| formula | system | functional | remark | result |
|---|---|---|---|---|
| gaseous ZrCl(OH) | name: chloro(hydroxo)zirconium | B2GP-PLYP-D3(BJ)//ωB97X-D3(BJ) | not checked against measurements; a ground state's spin is unsure | adiabatic ionization energy (AIE) 6.69 eV; vertical electron affinity (VEA) 0.88 eV; electron affinity E(optimized neutral) − E(optimized anion) 1.03 eV |
| gaseous CuClBr | name: bromochlorocopper | B2GP-PLYP-D3(BJ)//ωB97X-D3(BJ) | not checked against measurements | adiabatic ionisation energy to the rearranged cation 9.41 eV |
| gaseous CoOCl | name: chlorooxocobalt | CCSD(T)//ωB97X-D3(BJ) | not checked against measurements; a ground state's spin is unsure; spin-contaminated | adiabatic ionization energy (AIE) 10.93 eV |
| gaseous TiF4(OH2) | name: aquatetrafluorotitanium | r²SCAN-D4//ωB97X-D3(BJ) | not checked against measurements; DFT may falsely share the charge between the ion's pieces | adiabatic IE to a weakly bound cationic complex of fragments 11.64 eV |